{"compound": "HfO2", "space_group": "Pca21", "method": "PBE", "total-energy difference E − E_P21/c [meV/atom]": 28.09}
{"compound": "LaRu2BiO6", "space_group": "R32", "method": "WC", "mean density of states in a window of roughly ±0.2 eV centred on EF [states/eV per atom]": 0.616, "spin polarization ratio near the Fermi energy [%]": -44.84, "maximum spin magnetic moment on a single atom [μ_B]": 0.512}
{"compound": "barium hexaboride", "space_group": "Pm-3m", "system": "under biaxial strain of -3.6% in the (110) plane", "method": "r2SCAN", "strain energy [meV/atom]": 38.24, "average in-plane normal stress (+ tensile, − compressive) [GPa]": -15.57}
{"compound": "boron nitride", "system": "freestanding sheet", "method": "PBEsol", "calculated VBM–CBM gap [eV]": 4.63}
{"compound": "ZnHgSeTe", "space_group": "R3m", "method": "Stillinger-Weber (force field)", "mean atomic volume [A^3/atom]": 27.7}
{"compound": "Sn5SiGe6", "space_group": "P3m1", "system": "under biaxial strain of +2% in the (11-20) plane", "method": "GFN1-xTB (tight binding)", "mean atomic volume [A^3/atom]": 28.1}
{"compound": "tin nitride", "space_group": "I-43d", "method": "PBE", "calculated smallest valence-to-conduction band gap at the same k-point [eV]": 0.237, "experiment": "Sn3N4 (γ, spinel, Fd-3m): band gap = 1.55 eV"}
{"compound": "IrPtGeSi", "space_group": "Pm", "method": "LDA", "calculated VBM–CBM gap [eV]": 0.00}